DFT results

EV93 predicts that the (11-20) face of trigonal Al2 Gd1 Si2 (space group No. 164) (4.2 Å film) has a theoretical band gap of 0.00 eV. PBEsol gives WMoP2Sb2 (space group Cm) a density of states within about 0.4 eV of the Fermi level of 0.282 states/eV per atom, a shear modulus (Hill average) of 103.4 GPa, a Young's modulus (Hill average) of 255.5 GPa and a Poisson's ratio (Hill average) of 0.235. HSE06 predicts that the (100) face of tetragonal Co1 Ni4 Pt4 (space group No. 139) (4.0 Å film) has a net magnetic moment of 1.00 μB/atom. HSE12s predicts that the (110) face of cubic Fe1 In1 Rh2 (space group No. 225) (4.4 Å film) has a net magnetic moment of 1.27 μB/atom.